Zn$_{3}$NiZr$_{4}$ [P4/mmm, tetragonal], (110) surface, 6.9 Å film | PBEsol | electron work function 4.0 eV
GaAlCaBa$_{2}$P$_{4}$ [Cm, monoclinic] | PBEsol | average volume per atom 24 Å^3/atom
NbVB [I4/mmm], (001) surface, 19.5 Å film | rVV10+SOC | density of states within about 0.2 eV of the Fermi energy 0.714 states/eV per atom
HfCu$_{2}$Se$_{3}$ [P2$_{1}$/m, monoclinic] | r2SCAN+D3(BJ) | average volume per atom 21 Å^3/atom
ZrHf$_{2}$C$_{3}$ [I4/mmm, tetragonal], (110) surface, 9.3 Å film | LDA | theoretical bandgap 0.0 eV
VTi$_{2}$Si$_{3}$ [Amm2, orthorhombic] | PET-MAD-S 1.6 (machine-learned potential) (remark: without LO-TO splitting) | highest optical phonon frequency at Γ 416 cm-1
SnLa$_{4}$SbSe$_{2}$ [P2/m, monoclinic], neutral tin-on-selenium antisite defect (Sn$_{\mathrm{Se}}$) (site 2 of 2), 32-atom cell, from the pure elements | r2SCAN | defect formation energy 2.9 eV
Al$_{4}$AgCo$_{2}$Ir [R$\bar{3}$m, rhombohedral] | PBEsol | softest optical mode frequency at q = 0 (negative if unstable) 84.67 cm-1
BeCuSeTe [Cc] | r2SCAN | reflectivity R(λ = 589 nm) 7.762 % | n(589 nm) 1.326 | Im(ñ) at 589 nm 0.583 | n(193 nm) 2.251 | Im(ñ) at 193 nm 1.837
Hf$_{5}$C$_{4}$N [Immm, orthorhombic] | r2SCAN | density of states within about 0.2 eV of the Fermi energy 0.133 states/eV per atom
Ru$_{2}$NbTi [P4/mmm, tetragonal], neutral niobium-site vacancy (V$_{\mathrm{Nb}}$), 32-atom cell, from the pure elements | PBEsol | defect formation energy 1.5 eV
Bi$_{5}$InMg$_{6}$ [P$\bar{1}$, triclinic] | PBEsol | unit cell dimension a 6.688 angstrom | cell parameter along the b axis 6.721 angstrom | c 7.812 angstrom | density 6.731 g/cm3 | average nearest-neighbor distance 2.986 angstrom | shortest interatomic contact 2.964 angstrom
NiPdPtMo [P4mm, tetragonal], (110) surface, 7.7 Å film | r2SCAN+rVV10 | γ$_{surf}$ 2.7 J/m^2
Zn$_{4}$CdSe$_{2}$Te$_{3}$ [Cm, monoclinic], neutral selenium-site vacancy (V$_{\mathrm{Se}}$) (next to 2 Cd and 2 Zn), 30-atom cell, from the pure elements | HSE06 (remark: doubtful: it includes the strain energy of another functional's geometry) | defect formation energy 3.0 eV
In$_{2}$Au$_{3}$Sb [Cmcm, orthorhombic], (010) surface, 7.4 Å film | r2SCAN (remark: doubtful) | density of states within about 0.2 eV of the Fermi energy 0.485 states/eV per atom
ZnP$_{2}$ [Pna2$_{1}$, orthorhombic], (100) surface, 9.2 Å film | PBEsol+D3(BJ) | electron affinity (EA) 3.7 eV